Calculations on substitutional N at the O site in a-InGaZnO with In:Ga:Zn = 1:4:1 (at an O site originally bonded to Ga at 1.83 Å, Ga at 1.92 Å, Ga at 2.15 Å) with HISS (remark: a learned potential made the glass; not checked against measurements, and a related check on crystals missed; one site in one model) yield a reaction energy of filling the O vacancy (negative if favourable) (from ½N2, charge 0 when empty and -1 when filled, Fermi level at the conduction band minimum) of -1.04 eV and a reaction energy of filling the O vacancy (negative if favourable) (from ½N2, charge +2 when empty and -1 when filled, Fermi level at the conduction band minimum) of -2.12 eV.

With LAK + Boltzmann transport with a constant mean free path, we obtain for calcium nickel nitride in P4_2/mmc, tetragonal (r2SCAN structure) (remark: the same calculation in r2SCAN missed its lab check; so anisotropic that a polycrystal's value can lie far from the mean; numerically unsure, as it hardly conducts in one direction) an apparent carrier density from the size of the mean Hall coefficient at 295 K of 3.11 ×10²² cm⁻³.

With r²SCAN+rVV10//rev-vdW-DF2, we obtain for surface-bound Ti(N(CH3)2) on the silicon/titanium-terminated (0001) facet of Ti5Si3 (remark: the same calculation in rev-vdW-DF2 missed its lab check; run without spin, with rev-vdW-DF2's change with spin added; the program warned about an electronic state) a formation energy (against Ti(s), CH4(g), NH3(g) and H2(g)) of 0.41 eV.

Calculations on cleavage along a (0001) plane doped with Fe at Co sites in cobalt metal in P6_3/mmc, hexagonal (4.78 Fe per nm² or 1 per 4 primitive cells of the plane, neutral cell, cut between atomic planes 1.98 Å apart) with r²SCAN+rVV10 on rescaled PBEsol geometries (remark: the same calculation in PBEsol missed its lab check) yield a change in the relaxed work of separation per Fe atom (its segregation energy from the crystal to the new surface, negative if it embrittles) of 0.06 eV and a relative change in the relaxed work of separation (from the pure crystal's) of 0.9 %.

With HISS, we obtain for O vacancy in the vicinity of the a-InGaZnO4/a-Al2O3 interface (0.4 Å into the amorphous Al2O3 from interface 2, total charge 0, reaction: the O vacancy + H2 → 2 H on its cations) (remark: one path at one site in one model; the H2 is bound to the site; not checked against measurements) an energy of the transition state relative to the neutral site alone and H2 in the gas of 1.36 eV and an energy of the final state relative to the neutral site alone and H2 in the gas of 0.30 eV.

Calculations on gas-phase abstraction from SiH2I2 by OH to form SiHI2 and H2O with ωB97X-D3(BJ) yield a Si-H distance (reacting bond in the first reactant) of 1.48 Å, a Si-H Mayer bond order (reacting bond in the first reactant) of 0.94 and a Hirshfeld charge on the Si in the first reactant of 0.24 e.

With RPBE//rev-vdW-DF2, we obtain for the surface reaction W(CH3)6_ads + H_ads → W(CH3)5_ads + CH4_ads on Si-terminated tetragonal WSi2(112) (remark: this method puts whole depositions too far uphill) a reaction energy (each species adsorbed separately) of -0.55 eV.

With r²SCAN+rVV10, we obtain for polar orthorhombic (Pca21) HfO2 with Fe on 6.25% of the cation sites and compensating vacancies on 1.56% of the O sites (stress-free, one quasi-random Hf30Fe2O63 cell, single domain, axis 1 the long one and 3 along the polarization as counted from fluorite) a clamped-ion piezoelectric constant e33 of 0.59 C/m², an internal-strain part of the piezoelectric constant e33 of -2.20 C/m² and a clamped-ion elastic constant C33 of 448 GPa.

With DD-r²SCAN, we obtain for Ge on Si's site in beta-Si3N4 in P63/m (net spin 0 μB at charge 0 and 1 μB at charge -1) (remark: one charge is never the lowest (negative U); such values missed their lab check) a vertical photoionization energy (electron release from charge -1) of 2.46 eV and a vertical emission energy if radiative (hole capture at charge -1) of 4.49 eV.

With r²SCAN+rVV10 on r²SCAN geometries, we obtain for one excess Cu atom in hydrogenated a-SiCN at 39 at.% H (charge 0, mean over cells' lowest sites) (remark: not checked against measurements; the glass is a bond-switching model) a solution energy (against bulk Cu) of 1.95 eV and a solution energy (against a free Cu atom) of -2.19 eV.

Calculations on a surface Si atom (bonded to 3 Si, and to Si of the adsorbate; 0.3 Å below the adsorbate-free surface's top heavy atom) beside reacted SiH(NMe2)3 (split into C4H13N2Si (on Si) and C2H6N (on Si)) on bare Si(100), with buckled dimers (p(2×2)) (coverage 0.85 per nm²) with PBEsol ΔSCF on r²SCAN+rVV10 geometries (remark: its lab check passed, but had no case like this; other products may be lower) yield a core-level Si 2p3/2 binding energy (from the vacuum level of the adsorbate-free surface, calibrated to one measured line) of 104.55 eV and a core-level Si 2p3/2 binding-energy shift (relative to the substrate's own line) of 0.21 eV.

With r²SCAN-D4/SMD//B3LYP-D4, we obtain for the reaction HF + Si(NH2)3(NHSi(OH)3) → SiF(NH2)3 + Si(OH)3(NH2) in aqueous solution (undissociated molecules at 1 mol/L in pure water, no explicit solvent) (remark: checked against only a few measurements; the continuum hydrates HF too weakly) a Gibbs energy of reaction at 25 °C of -85.2 kJ/mol.

Calculations on Cu diffusion by exchange with a vacancy in tantalum disilicide in P6_222, hexagonal (on Si's site, paired with a vacancy of Si) with PBEsol on r²SCAN geometries (remark: not checked against measurements) yield a solute-vacancy binding energy (positive if they attract) of -0.11 eV.

Calculations on the isolated neutral Xe–Tl diatomic system (lowest electronic state found, relative to the separate atoms) with scalar-relativistic PBE0 (remark: not checked against measurements; lacks spin-orbit coupling, which matters here) yield an interaction energy (1.2 Å apart) of 162.8 eV, an interaction energy (1.3 Å apart) of 109.5 eV, an interaction energy (1.4 Å apart) of 75.00 eV, an interaction energy (1.5 Å apart) of 52.14 eV, an interaction energy (1.6 Å apart) of 36.67 eV and an interaction energy (1.8 Å apart) of 18.59 eV.

Calculations on the gas-phase reaction cyclo[CH2CH2CH2CH2CH2CH2CHCH] → cyclo[CH2CH2CH2CH2CH2CHCHCH] + H with r²SCAN+rVV10//PBE0-D3(BJ) (remark: not checked against measurements) yield a reaction enthalpy at 298 K of 320.2 kJ/mol.

With r²SCAN+rVV10, we obtain for layered hexagonal (held flat) Al0.67Sc0.33N with Gd on 8.33% of the cation sites (stress-free, one quasi-random Al28Sc16Gd4N48 cell) a volume per cation site of 23.19 Å³ and a c/a ratio of 1.260.

With r²SCAN+rVV10, we obtain for MoF6 adsorbed on AlN(0001), with NH2 on three in four of the top Al atoms and NH3 on the rest (coverage 1.00 per nm², intact) (remark: not checked against measurements; the gap nearly closes, so it's sensitive to the cell and method; the slab has an unscreened polarization field) an adsorption energy (negative if bound) of -0.55 eV.

Calculations on ZrO2, polar orthorhombic phase (Pca21) ((101) film at +3% biaxial strain) with r²SCAN (remark: not checked against measurements) yield a mean static permittivity (at fixed strain) of 34.9, a static permittivity normal to the film (at fixed strain) of 34.5, a mean optical permittivity of 5.01, a static permittivity along the long axis a (at fixed strain) of 21.7, a static permittivity along b (at fixed strain) of 36.4 and a static permittivity along the polar axis c (at fixed strain) of 46.4.

With scalar-relativistic Hartree-Fock, we obtain for an isolated pair of neutral Mn and Ba atoms (lowest electronic state found, relative to the separate atoms) (remark: not checked against measurements) an interaction energy (2.2 Å apart) of 4.350 eV, an interaction energy (2.4 Å apart) of 2.928 eV and an interaction energy (2.6 Å apart) of 1.909 eV.

Calculations on a Ga atom (neighbours O at 1.78, 1.85 and 1.89 Å; nearest metal Ga at 3.00 Å; 1.9 Å from the defect) with the most spin in its sphere at an O vacancy (charge +1; the missing O was bonded to 1 In, 1 Ga and 2 Zn; nearest metals Ga at 1.9 Å, Zn at 2.2 Å, Zn at 2.3 Å, In at 2.5 Å and Zn at 3.3 Å) in am-InGaZnO4 with HSE06 on r²SCAN geometries (remark: not checked against measurements; a learned potential made the glass; it may ionize in a larger cell; this method's Ga and In couplings were 30 to 70% too small in two measured radicals; the isotropic part lacks core polarization; this form is never the stable one in HSE06) yield an isotropic ⁶⁹Ga hyperfine coupling of 1636 MHz, a principal ⁶⁹Ga hyperfine value (smallest in size) of 1572 MHz, a principal ⁶⁹Ga hyperfine value (middle in size) of 1574 MHz and a principal ⁶⁹Ga hyperfine value (largest in size) of 1760 MHz.

Calculations on dissociative electron capture by gaseous RuI(CO) to give Ru(CO) + I⁻ with CCSD(T)//ωB97X-D3(BJ) (remark: not checked against measurements; a ground state's spin is unsure) yield a thermochemical threshold energy at 0 K of -0.43 eV.

Calculations on GaN (wurtzite), Sc content 50% of cation sites ((0001) film at -3% biaxial strain, one quasi-random Ga24Sc24N48 cell, single domain) with r²SCAN+rVV10 (remark: not checked against measurements) yield an elastic constant C11 of 281 GPa, an elastic constant C12 of 160 GPa, an elastic constant C13 of 137 GPa, an elastic constant C33 of 233 GPa and an elastic constant C44 of 61 GPa.

Calculations on the gas-phase reaction Sc(dmap)3 + H2O → Sc(OH)(dmap)2 + Hdmap (dmap: 1-dimethylamino-2-propoxo) with transition-state theory on PBE0-D3(BJ) (remark: not checked against measurements; the saddle lies below the separated products; the reactants first form a complex; the barrier from the reactants' complex may be much higher) yield a log10 of the rate per molecule in s⁻¹ under 100 Pa of the co-reactant (200 °C) of 3.2, a log10 of the rate per molecule in s⁻¹ under 100 Pa of the co-reactant (300 °C) of 2.9 and a log10 of the rate per molecule in s⁻¹ under 100 Pa of the co-reactant (400 °C) of 2.7.

Calculations on the P21/c monoclinic phase of Hf0.5Zr0.5O2 with Al dopants on 6.25% of cation sites and Ta co-dopants on 6.25% (stress-free, one quasi-random Hf14Zr14Al2Ta2O64 cell) with r²SCAN+rVV10 (remark: not checked against measurements) yield a Hill bulk modulus of 199 GPa and a Hill shear modulus of 92 GPa.

With r²SCAN+rVV10, we obtain for tellurium-doped tetragonal-phase ZrO2 (P42/nmc), doping level 3.12% of cation sites (stress-free, one quasi-random Zr31TeO64 cell) a volume per cation site of 33.80 Å³.

With RPBE, we obtain for a fully strained (unrelaxed in-plane) epitaxial Pd layer on Ta(110) (remark: the same calculation in r2SCAN+rVV10 missed its lab check on wetting; this method wrongly makes the bulk metal magnetic) an energy per atom to add monolayer 1 from the unstrained bulk metal (negative if it wets) of -1.20 eV, an energy per atom to add monolayer 2 from the unstrained bulk metal of 0.26 eV, an energy per atom to add monolayer 3 from the unstrained bulk metal of 0.13 eV and a change in surface energy from the first monolayer, against the bulk metal of -2.43 J/m².

With PBE0-D3(BJ)//ωB97X-D3(BJ), we obtain for the gas-phase dissociative electron attachment e⁻ + Ru(acac) → Ru⁻ + acac (acac: acetylacetonato) (remark: not checked against measurements; a ground state's spin is unsure; an atom's spin-orbit lowering may be too small) a thermochemical threshold energy at 0 K of 2.43 eV.

Calculations on the gas-phase dissociative electron attachment e⁻ + Zr(O)H → ZrO⁻ + H with r²SCAN-D4//ωB97X-D3(BJ) (remark: not checked against measurements) yield a thermochemical threshold energy at 0 K of 1.73 eV.

With HISS, we obtain for an Ir_Si center in α-quartz silicon(IV) oxide in P3_221, trigonal (net spin 0 μB at charge +1 and 1 μB at charge 0, in a metastable form at charge 0) (remark: such values missed their lab check) a relaxation energy (charge +1, from the geometry of charge 0) of 1.37 eV, a Huang Rhys factor (charge +1, from the geometry of charge 0) of 51, an effective phonon energy (charge +1, along the +1/0 configuration coordinate) of 21 meV, a relaxation energy (charge 0, from the geometry of charge +1) of 1.63 eV, a Huang Rhys factor (charge 0, from the geometry of charge +1) of 51 and an effective phonon energy (charge 0, along the +1/0 configuration coordinate) of 27 meV.

With PBE0-D3(BJ)/SMD//B3LYP-D4 with no outer waters, we obtain for the aqueous conversion of [Cd(C5H7O2)(H2O)5]⁺ (pentagonal bipyramidal, singlet, ligand bound by 2 carbonyl O) to [Cd(C5H7O2)(H2O)3]⁺ (trigonal bipyramidal, singlet, ligand bound by 2 carbonyl O) (balanced by liquid water; ligand, in any protonation state: acetylacetonate) (remark: not checked against measurements) a standard Gibbs energy change at 25 °C of -17.2 kJ/mol.

Calculations on gaseous Ca(NH2)2 with PBE0-D3(BJ) yield a Ca-N distance (centre to ligand) of 2.156 Å, an intrinsic atomic orbital charge on the central Ca of 1.84 e and a Bader charge on the central Ca of 1.59 e.

Calculations on the aqueous cleavage of the Si-H bond of SiH-H on an edge of a ten-atom cage cut from silicon and capped with H, as on a (100) face (a cluster model of silicon) by F⁻ (3 further explicit waters, etchant at 1 mol/L, associative path) with r²SCAN-D4/SMD//B3LYP-D4 (remark: this method missed its lab check) yield a Gibbs energy of the reactant complex relative to the separated reactants (25 °C) of 30.6 kJ/mol, a Gibbs energy of the first transition state relative to the separated reactants (Si-F forms, 25 °C) of 55.9 kJ/mol, a Gibbs energy of the intermediate relative to the separated reactants (adduct, 25 °C) of 46.3 kJ/mol, a Gibbs energy of the second transition state relative to the separated reactants (Si-H breaks and H transfer, 25 °C) of 103.1 kJ/mol and a Gibbs energy of the product complex relative to the separated reactants (25 °C) of -17.0 kJ/mol.